Calculated properties

formula	system	theory	remark	electron potential energy in vacuum outside the positive polar surface minus that outside the negative one [eV]
free-standing (101) slab of polar orthorhombic (Pca21) HfO2 with 7 cation layers	uncapped clean surfaces, c-axis polar	r2SCAN on r2SCAN+rVV10 geometries	not checked against measurements; it may have no barrier to the lower form; only metastable	-2.32